{"formula": "Mo2 S1 Se2 Te1", "sg": "#11", "case": "+1.2% biaxial strain parallel to (001)", "xc": "PET-OMAD-S+D3(BJ) (machine-learned potential)", "total energy per atom referenced to zero strain [meV per atom]": 3.488, "⟨σ∥⟩ (tension positive) [GPa]": 2.390}
{"formula": "Au3 Ga3 S2 Se4", "case": "ultrathin sheet", "xc": "GGA-PBEsol", "E_f [eV/atom]": -0.18}
{"formula": "w-boron nitride", "xc": "GGA-PBEsol", "me* [mₑ]": 0.40}
{"formula": "Mg5AgAuZn5", "sg": "Pm", "xc": "LAK", "remark": "doubtful: the average over energy may be far from the value at the Fermi level itself, and can even change the other way", "average DOS within approximately ±0.4 eV of the Fermi level [states/eV per atom]": 0.288}
{"formula": "Ge2 Ni1 Pt1", "sg": "#26", "case": "+2.4% strain along the [010] axis, no transverse cell relaxation", "xc": "GGA-PBEsol", "⟨dNN⟩ [Å]": 2.409, "shortest bond length from Ge to its first coordination sphere [Å]": 2.394, "longest Ge bond length in the first coordination shell [Å]": 2.933}
{"formula": "aurous chloride", "sg": "#186", "xc": "GGA-PBEsol", "ρ [g/cm^3]": 8.842, "cell parameter a [Å]": 3.504, "unit-cell parameter c [Å]": 8.211, "⟨dNN⟩ (Au site, 4-fold coordination) [Å]": 2.600, "lab value": "AuCl (orthorhombic): density 7.6 g/cm³ (298 K)"}
{"formula": "Ge1 N2 O1 Si1", "sg": "#9", "case": "+1.5% biaxial (100) strain at constant perpendicular cell length", "xc": "DFT-LDA", "me* [mₑ]": 0.46}
{"formula": "Zr2AlN", "sg": "P63/mmc", "xc": "GGA-PBEsol", "C33 [GPa]": 254.2, "C44 [GPa]": 114.3}
{"formula": "ScInN2", "sg": "C2/m", "xc": "GGA-PBEsol", "V/N [A^3/atom]": 11.9}
{"formula": "Al3AsSb2", "sg": "I-4m2", "xc": "PET-MAD-S 1.6 (machine-learned potential)", "C44 [GPa]": 42.65}
{"formula": "Ag2 Al1 Cu1", "sg": "#25", "xc": "GGA-PBE", "ρ [g/cm^3]": 8.112, "⟨dNN⟩ [Å]": 2.740, "cell parameter a [Å]": 4.493, "lattice parameter b [Å]": 5.619, "unit-cell parameter c [Å]": 4.966, "⟨dNN⟩ (Al site, 12-fold coordination) [Å]": 2.804}
{"formula": "Ga2AlPAs2", "sg": "I-4m2", "case": "-3.6% biaxial strain in the (100) plane, other dimensions held", "xc": "PBEsol+D3(BJ)", "me* [mₑ]": 0.33}
{"formula": "ordered HgTe₀.₅S₀.₅", "sg": "#123", "xc": "MACE-MPA-0 (machine-learned potential)", "remark": "doubtful: it relaxed to a cell whose proportions differ from the given one's by over 8%", "V/N [A^3/atom]": 24.8}
{"formula": "O8 Si1 Sn1 Zn4", "sg": "#216", "xc": "PBE+D3", "me* [mₑ]": 0.23}
{"formula": "Al1 Ga2 In3 N6", "sg": "#156", "case": "ε_[0001] = +1%, uniaxial", "xc": "GGA-PBEsol", "total energy per atom referenced to zero strain [meV per atom]": 1.139, "stress along the uniaxial loading direction (positive for tension) [GPa]": 2.843}
{"formula": "AgCu2Al", "sg": "R3m", "xc": "PET-OMAD-S (machine-learned potential)", "E_f [eV/atom]": -0.09}